Calculated properties

Compound  Symmetry  Theory  Electron occupation of the 5p subshell per barium atom  Occupied Ba 5p band centre relative to the VBM [eV]  Electron occupation of the 5s subshell per tin atom  Occupied Sn 5s band centre relative to the VBM [eV]  Electron occupation of the 5p subshell per tin atom  Electron occupation of the 5s subshell per antimony atom
monoclinic Ba3 Sb2 Sn2  No. 12  r2SCAN+rVV10  6.0  -14.03  1.6  -7.50  3.1  1.7